DFT results

Q: What does HSE06 give for Sn on Hf's site next to interstitial Cu in monoclinic HfO2 (space group P21/c) (charge +2, spin 1/2, about C1 symmetry, nucleus: O with 1 Cu at 1.91 Å, 2 Hf at 2.15 to 2.21 Å and 1 Sn at 2.17 Å, 1.91 Å from the atom with the most spin) (remark: the sign means little, as η is near 1)?
A: The CQ(¹⁷O) is -3.28 MHz and the η_EFG is 0.95.